crystal  space group  system  method  CBM depth below vacuum [eV]
Zr₂PdSe₆(100)  C2/m, No. 12  thickness t = 9.9 Å  PBEsol  4.85
BaTeS3  Pnma  (001) surface, 5.5 Å film  PBEsol  2.86
YZnAsO  R-3m  (11-20) surface, 5.9 Å film  HSE06  2.79
RbAuTe  P63/mmc  (11-20) surface, 9.4 Å film  HSE06  2.18
Li₂CaAg₂P₂(11-20)  R-3m, No. 166  thickness t = 10.6 Å  AM05  3.79
P₂WO₈  P-3m1, No. 164  sheet, 2-layer slab  TASK  8.09
CsUAuSe₃(110)  Cmcm, No. 63  thickness t = 4.0 Å  r2SCAN  3.22
RbScS2  -  (11-20) film, about 10 Å thick, with Cs for the outermost Rb  TASK  1.42
lithium borocarbide (LiBC)  P6₃/mmc, No. 194  (11-20)-oriented surface, thickness t = 6.9 Å  HSE06@PBE  3.03
BiRhBr₆  C2, No. 5  sheet, 2-layer slab  rVV10  5.12
CsRb₂MgBr₅(100)  Immm, No. 71  thickness t = 5.2 Å  LDA  1.45
SrGaAlSe₄(100)  P4/nbm, No. 125  thickness t = 15.3 Å  TASK  3.40